Simulation summary

Formula, Symmetry, Method, Atomic volume [A^3/atom]
monoclinic Sc8C2N2Se3S, C2/m, r2SCAN, 15.6
monoclinic Ba2YS3, C2/m, r2SCAN, 28.1
tetragonal Ga2TeSe4, I4/m, MS-B86bl, 28.5
InSb3S2Te4, Pm, PET-OMAD-S+D3(BJ) (machine-learned potential), 27.1
tetragonal Ag2AlBO4, I-4, r2SCAN, 10.9
monoclinic Ag2HfS2Se, C2/m, r2SCAN, 22.7
tetragonal YScVAsO8, I-4m2, PET-OMat-S+D3(BJ) (machine-learned potential), 12.7
HfZrPd2Ge2, Cm, PET-OMAD-S (machine-learned potential), 17.2
rhombohedral TiCoAl2, R3m, r2SCAN, 14.6
orthorhombic Tl2LiAgBr2Cl2, Pmm2, MACE-MPA-0 (machine-learned potential), 30.0
Sr3MnNi2O9, P-3m1, PET-OMat-S (machine-learned potential), 11.9
tetragonal Cd5SSe4, I-4m2, PBEsol, 27.4
orthorhombic Y6Rh5Cu, Cmmm, r2SCAN, 20.1
tetragonal Ba4Al, I4/m, HSE06, 53.0
VW2Si6, I4/mmm, PET-MAD-S 1.6 (machine-learned potential), 13.0
orthorhombic CaVO3, -, PBEsol, 10.4